Calculated properties

- tungsten disilicide [I4/mmm], random distribution of W on the Si sublattice, 18% of Si sites, equivalent to 12.2 per 100 total lattice sites: PBEsol (remark: a cell changed shape, which a film might not allow) shortest distance from W to the nearest W 2.47 Å, shortest distance from W to the nearest Si 2.43 Å, shortest distance from Si to the nearest Si 2.39 Å